Computed values

At the DFT (LDA) level, a Sn atom occupying a Hf lattice site (Sn_Hf) in hafnium nitride in #225 (1 in every 16 substituted) shows a density of states N(E) averaged over approximately E_F ± 0.4 eV of 0.292 states/eV per atom.
According to r²SCAN+SOC, HfNbAlC in P-3m1 has a density of states N(E) averaged over approximately E_F ± 0.4 eV of 0.327 states/eV per atom.
According to DFT-PBE, a neutral Nb vacancy defect (Vac_Nb) in HfTi₂NbN₄ in #156 (calculated in a cell of 32 atoms) has a density of states N(E) averaged over approximately E_F ± 0.4 eV of 0.372 states/eV per atom.
At the DFT-PBEsol level, a neutral interstitial B atom (Bᵢ) in Ti₂HfCN₂ in #156 (calculated in a cell of 24 atoms) shows a density of states N(E) averaged over approximately E_F ± 0.4 eV of 0.300 states/eV per atom.
At the r²SCAN+rVV10 level, a Zn atom occupying an Al lattice site (Zn_Al) in ordered MgAl₀.₅In₀.₅ in #10 (1 in every 8 substituted) shows a density of states N(E) averaged over approximately E_F ± 0.4 eV of 0.369 states/eV per atom.
At the DFT-PBEsol level, a Ge atom occupying a Ga lattice site (Ge_Ga) in GaAl₂ in #164 (1 in every 9 substituted) (remark: doubtful) shows a density of states N(E) averaged over approximately E_F ± 0.4 eV of 0.301 states/eV per atom.
According to DFT-r2SCAN, a Cd atom occupying a Ga lattice site (Cd_Ga) (next to 1 As and 3 Sb) in CuPt-type GaAs₀.₅Sb₀.₅ (1 in every 14 substituted) has a density of states N(E) averaged over approximately E_F ± 0.4 eV of 0.130 states/eV per atom.
At the PBE+D3(BJ) level, Janus PtSSe in P3m1 (remark: doubtful) shows a density of states N(E) averaged over approximately E_F ± 0.4 eV of 0.198 states/eV per atom.